Simulation summary

GaAs doped to 10^16.4 cm⁻³ with germanium, grown at 550 °C in 10^−3.5 bar of hydrogen with the anion chemical potential a fraction 0.8 of the way from the anion-poor to the anion-rich limit, and subsequently annealed at 350 °C by VASP (PBEsol with hybrid band edges) → base-10 logarithm of the compensating charge per cubic centimeter 16.1, supersaturation Δμ -0.462 eV
ZnTe, doped with 10^17.25 cm⁻³ Cu, grown at 600 °C with anion share 1 by VASP (PBEsol) (remark: an upper limit) → base-10 logarithm of the compensating charge per cubic centimeter 12